First-principles data

CoNi₅Al₂ in I4/mmm was studied in HSE, where its magnetic moment equals 0.51 μB per atom.